Simulation summary

According to HSE06, Ba4Cd4SiGe3 in I4mm, No. 107 (remark: without LO-TO splitting) has a top optical phonon of 207 cm⁻¹.

At the r2SCAN level, BeZnSeTe in Pmm2, No. 25 (+0.5% strain applied along the [001] axis) shows a volume of 23 Å³ per atom.

According to PBEsol, ordered HgS0.6Se0.4 in R3m, No. 160 has a shear modulus (Hill average) of 15.01 GPa, a Young's modulus (Hill average) of 41.34 GPa, an elastic constant C11 of 77.34 GPa, an elastic constant C12 of 49.25 GPa, an elastic constant C13 of 40.64 GPa and an elastic constant C33 of 88.55 GPa.

At the r2SCAN level, FeGaSi in F-43m (on the lattice of FeGaGe) shows a mean distance to the nearest neighbour of 2.429 Å and a mean distance from the Si site to its 4 nearest neighbours of 2.429 Å.

According to HSE06, Cs2Al2P2S in C2/m, No. 12 has a calculated band gap of 2.6 eV.

According to PET-MAD-S 1.6 (machine-learned potential), TlSe-type InGaTe2 in I4/mcm (-1% biaxial strain in the (110) plane) has a lowest optical phonon at the zone centre (negative if imaginary) of -30.51 cm⁻¹.

According to PET-MAD-S 1.6 (machine-learned potential), LuZrCu2Ga2 in P-6m2, No. 187 has a shear modulus (Hill average) of 54.96 GPa, a Young's modulus (Hill average) of 139.1 GPa, an elastic constant C11 of 175.9 GPa, an elastic constant C12 of 78.25 GPa, an elastic constant C13 of 59.60 GPa and an elastic constant C33 of 148.8 GPa.

According to MN15, germanium(IV) selenide in I-42d, No. 122 ((110) in-plane biaxial strain of +3%) has a calculated band gap of 4.1 eV. When unstrained GeSe2 (amorphous) is measured, the optical gap is 2.2 eV (optical absorption).